Calculated properties

According to phonons alone in r²SCAN, at 300 K, monoclinic La3Cu2Ge4 (C2/m) has an electronic mean free path ℓ at T = 300 K calculated with r²SCAN of 4.3 nm.